Compound; Space group; System; experimental value; Functional; Remark; Result
RuSi (011) surface; Pnma; -; -; r2SCAN; -; surface energy γ 2.0 J/m2
Ru2ZrAl (110) surface; Fm-3m; -; -; RPBE; on (110), next to Ru and Zr; "RPBE activation energy for N2 dissociation from the gas phase 1.06 eV; activation barrier Ea for N2(ads) dissociation calculated with the RPBE functional 1.86 eV; DFT-RPBE transition state energy for dissociative chemisorption of N2 1.06 eV"
Sc2AsP; Fd-3m; -; -; r2SCAN; -; "density 4.14 g/cm^3; decomposition energy (negative if stable) 3 meV per atom; cohesive energy 5.22 eV/atom; density of states at the Fermi level 0.11 per eV per atom"
CaNi4Sb2; I4/mcm; interstitial C; -; r2SCAN; -; "binding energy Eb of one inserted C atom -2.22 eV; partial atomic volume of a single added C atom 11.5 Å3; C-induced change in net cell magnetic moment (one atom added) 0.00 μB"
Au2Ti4N3; P-3m1; -; -; PBEsol; -; magnetization M 0.0 μB per atom
LaPd5 (11-21) surface; P6/mmm; -; -; r2SCAN; -; surface energy γ 1.4 J/m2
Cs2InBTe5; Pc; -; -; r²SCAN+rVV10; -; theoretical minimum direct energy gap 1.54 eV
MnP-type PdGe (011) surface; Pnma; -; -; RPBE; on (011), nearest to Ge and Pd; RPBE dissociative adsorption energy of CH4 (adjacent fragments) 0.76 eV
SbTeSe4; P2/m; -; -; r²SCAN+D4; -; bulk elastic modulus 31 GPa
Zr2TiMoSi2; P-4m2; -; -; r2SCAN; -; magnetization M 0.0 μB per atom
Sr5Ge3 (213) surface; I4/mcm; -; -; r2SCAN; -; surface energy γ 0.7 J/m2
NdAuS2; R-3m; -; -; r²SCAN+rVV10; -; "density 5.80 g/cm^3; decomposition energy (negative if stable) 159 meV per atom"
Ga4GeSb2Te; I-42m; -; -; r²SCAN+rVV10; -; "density 5.49 g/cm^3; decomposition energy (negative if stable) 5 meV per atom; cohesive energy 3.25 eV/atom"
Ti3C; P-3m1; -; -; PBEsol; -; "density 4.69 g/cm^3; decomposition energy (negative if stable) 59 meV per atom; density of states at the Fermi level 0.73 per eV per atom"
BC2N; Pmm2; -; BC2N (cubic): bulk modulus 282 GPa (298 K, extrapolated to zero pressure, X-ray diffraction compression); r²SCAN+rVV10; -; bulk elastic modulus 414 GPa
LiSr2Zn2As3; P63/mmc; (0001) surface; -; r²SCAN+rVV10; -; IP 4.7 eV
YNiF5; C2/c; -; -; r2SCAN; -; "largest local moment 1.71 μB; Js 0.00 T; magnetic energy difference ΔE = E_other − EFM (lowest-energy other order) -13 meV per magnetic atom"
Sr2ZnIrO6; P21/c; -; -; HSE06; -; theoretical bandgap energy 1.8 eV
Sc5Pd4Pt5ZnSn4; Imm2; -; -; r2SCAN; -; formation energy -1.0 eV/atom
VZn; Cmme; -; -; r2SCAN; -; bulk elastic modulus 145 GPa
CaFeMoSb2(PO4)6; R3; -; -; r²SCAN+U; -; "density 3.68 g/cm^3; decomposition energy (negative if stable) 13 meV per atom"
Y2NF; R-3m; -; -; r2SCAN; -; formation energy -2.3 eV/atom
Mn4NiBi4; P-1; -; -; r2SCAN; -; formation energy 0.0 eV/atom
Ca2NiCuAs2; P-6m2; -; -; HSE06; -; volume 20 Å3/atom
PbCdTeO6; P321; -; -; HSE06; -; theoretical minimum direct energy gap 0.82 eV
Ca3Al2Si3O12; Ia-3d; -; -; HSE06; -; theoretical minimum direct energy gap 7.07 eV
HfZr3N; Pmn21; (010) surface; -; r2SCAN; -; surface energy γ 1.8 J/m2
LaW2AsO9; C2/c; -; -; r2SCAN; -; volume 17 Å3/atom
Ta7PtB8; Pmmn; -; -; r2SCAN; -; formation energy -0.8 eV/atom
Cs2Sn2O3 (01-15) surface; R-3m; -; -; r2SCAN; -; surface energy γ 0.4 J/m2
Cs2RbCuF6; Fm-3m; -; -; r²SCAN+U; -; "largest local moment 1.23 μB; Js 0.00 T; magnetic energy difference ΔE = E_other − EFM (lowest-energy other order) -1 meV per magnetic atom"
Ag2Zr(SeO3)2F2; Cmce; (010) surface; -; r2SCAN; -; IP 5.1 eV